With PBE, we obtain for the (11-20) HgCd surface [R-3m] (7.1 Å thick film) a workfunction of 4.09 eV.